Simulation summary

At the r2SCAN level, Ga substituting for In near the a-HfO2/a-In2O3 interface (3.1 Å deep in a-In2O3, measured from interface 1) (remark: one site in one model; the glass itself may hold the carrier; the same calculation in HSE06 missed its lab check) shows a trap energy ET − EV for the +2/0 transition, with respect to the a-In2O3 valence band of 0.77 eV.